DFT results

PET-OMAD-S (machine-learned potential) gives Sr2SeTe [R3m] an average κL at room temperature of 3.725 W/m-K, a basal-plane (⊥ c) lattice thermal conductivity at room temperature of 3.590 W/m-K, a c-axis lattice thermal conductivity at room temperature of 3.995 W/m-K and an average κL at room temperature (isotopically pure) of 3.799 W/m-K.
GGA-PBEsol gives CsLaS2O8 [P-3m1] (remark: without LO-TO splitting) a maximum zone-center phonon frequency (no LO-TO splitting) of 1254 cm⁻¹.
HISS gives Ca2IrInN [P4/mmm] a DOS near EF (about ±0.4 eV) of 0.383 states/eV per atom.
WC predicts that TaMn4Ru [F-43m] has a heat of formation of -0.16 eV per atom.
r²SCAN gives Na4IrO4 [C2/m] a conduction-band effective mass of 1.99 m_e.
r²SCAN predicts that KIrS2 [P-3m1] has a static k value of 9.4.
r²SCAN predicts that Y2BiSbO8 [Cmmm] has a conduction-band effective mass of 0.32 m_e.
LDA gives In5GaSe3S3 [P3m1] ((0001) biaxial strain, ε = +0.75%) a cell volume per atom of 26.0 Å3/atom.
HSE gives HfAl2Si [Cmcm] a calculated energy band gap of 0.00 eV.
TM gives TaN [P-62m] a DOS near EF (about ±0.2 eV) of 0.093 states/eV per atom.
N12 predicts that AlB2P2As [Imm2] has a cell volume per atom of 14.5 Å3/atom.
HSE predicts that Be3Zn2SeTe4 [R3m] ([11-20] axis strained uniaxially by -2.25%) has a calculated energy band gap of 2.07 eV.
r²SCAN gives Zn5Se3STe [Cm] ((001) biaxial strain, ε = -1%) a unit-cell edge length a of 20.74 angstrom, a b-axis lattice constant of 3.994 angstrom, a unit-cell edge length c of 5.747 angstrom, a calculated density of 5.241 g cm⁻³, a mean nearest-neighbour distance of 2.419 angstrom and a minimum first-shell distance around S of 2.338 angstrom.
GGA-PBEsol gives LiSbTe2 [R-3m] a conduction-band effective mass of 0.15 m_e.
r²SCAN gives Ti2MoSn [P4/mmm] a DOS near EF (about ±0.2 eV) of 0.575 states/eV per atom, a Fermi-surface average of vF of 3.306 10⁵ m/s, an intraband plasma frequency ωp (isotropic average) of 3.377 eV, a Drude plasma frequency for light polarized in the basal plane of 3.236 eV, a Drude plasma energy ħω_p along the c axis of 3.644 eV and a bulk resistivity × MFP, directional mean of 17.44 10⁻¹⁶ Ω m².
rVV10 gives β-gallium(II) sulfide [P63/mmc] ([11-20] axis strained uniaxially by +3%) a frequency of the lowest Γ-point optical mode (negative values denote imaginary frequencies) of 22.74 cm⁻¹.
MACE-MPA-0 (machine-learned potential) predicts that Ag4CuAu3Sb4 [I-42m] has a frequency of the lowest Γ-point optical mode (negative values denote imaginary frequencies) of 14.65 cm⁻¹.
vdW-DF-cx gives Zr3S3Se2Te [Cm] ((001) biaxial strain, ε = -0.75%) a DOS near EF (about ±0.2 eV) of 0.129 states/eV per atom.
GGA-PBEsol predicts that Sc4NSe3 [Cmmm] has a cell volume per atom of 17.5 Å3/atom.
SevenNet-l3i5+D3(BJ) (machine-learned potential) predicts that SrTiSi2O7 [Cmcm] has a heat of formation of -3.01 eV per atom.
r²SCAN+SOC predicts that NbTaSi2C4 [P3m1] ([11-20] axis strained uniaxially by -1.6%) has a calculated energy band gap of 0.00 eV.
r²SCAN+D3(BJ) gives InAl3TeSe3 [Cm] a mh* (harmonic average over directions) of 0.363 m_e and a maximum phonon frequency at Γ (simulation cell) of 429.8 cm⁻¹.
MS2 gives Lu3AlC [Pm-3m] (same cell size and shape as Sc3AlC) a DOS near EF (about ±0.2 eV) of 0.200 states/eV per atom.
GGA-PBEsol predicts that Sr3Ca3PbS8 [R-3m] has a C33 of 83.32 GPa, a C44 of 35.71 GPa, a Poisson's ratio (Voigt–Reuss–Hill average) of 0.246, an aggregate compressional wave velocity VP of 4.913 km s⁻¹, an aggregate shear-wave velocity VS of 2.852 km s⁻¹ and a ΘD (elastic) of 318.9 K.
optB88-vdW gives trigonal selenium [P3121] ([1-100] axis strained uniaxially by +1.5%) (remark: doubtful: it relaxed to a cell whose proportions differ from the given one's by over 8%; without LO-TO splitting) a maximum zone-center phonon frequency (no LO-TO splitting) of 200 cm⁻¹. In experiments on unstrained Se (trigonal, P3121), the highest zone-centre phonon is 237 cm⁻¹ (A1 mode, Raman scattering).
N12 predicts that germanium ditelluride [Pbcn] has a calculated energy band gap of 0.00 eV. Measurements on GeTe2 (phase not stated) find an optical gap of 0.7 eV (film, crystallised by annealing at 200 C, 100 nm thick, Tauc plot).
r²SCAN+SOC predicts that SrCu2Ge2 [I4/mmm] has a DOS near EF (about ±0.2 eV) of 0.309 states/eV per atom.
r²SCAN gives ε-iron (under biaxial strain of +1.5% in the (11-20) plane, other dimensions fixed) a DOS near EF (about ±0.2 eV) of 1.207 states/eV per atom, a Fermi-surface average of vF of 3.692 10⁵ m/s, a strain energy of 10.66 meV/atom and an average in-plane normal stress (+ tensile, − compressive) of 11.01 GPa.
LMBJ predicts that TlAsTe2 [R3m] has a mh* (harmonic average over directions) of 0.262 m_e.
HISS+SOC gives BaZnOSe [P3m1] a calculated energy band gap of 3.31 eV.
TPSSh predicts that zincblende mercury selenide [F-43m] ((110) biaxial strain, ε = -2%) has a calculated energy band gap of 0.21 eV. In the lab, unstrained HgSe (F-43m) shows a band gap of 0.0 eV (zero-gap material).
vdW-DF-cx gives CaCu2InS4 [I-42m] a cell volume per atom of 19.6 Å3/atom.